formula, case, functional, remark, result
[MoO(H2O)5]2+ (solvent: water), "octahedral, S = 0", B3LYP-D4/C-PCM with 12 explicit outer waters, a structure keeps a stray imaginary mode, average Mo–O distance to the oxo ligands 1.679 angstrom; mean molybdenum–oxygen distance for inner-sphere water ligands 2.177 angstrom; mean H-bond count with outer waters (solute as donor) 9.7; mean H-bond count with outer waters (solute as acceptor) 1
[MoO(OH)5]2− in water, "octahedral coordination, spin doublet", B3LYP-D4/C-PCM with 12 explicit outer waters, -, average Mo–O distance to the oxo ligands 1.708 angstrom; average Mo–OH bond length 2.070 angstrom; mean H-bond count with outer waters (solute as donor) 3.5; mean H-bond count with outer waters (solute as acceptor) 9